First-principles data

rev-vdW-DF2 gives a 4-layer stack of InSe in AbbA BccB CaaC AbbA stacking (sites lettered from the bottom, anions in capitals, in an applied vertical field D/ε0, positive upward, atoms held fixed) (remark: not checked against measurements) an area-normalized OOP electronic polarizability over ε_0 (slope of the potential step ΔV vs. applied field) of 30.06 Å.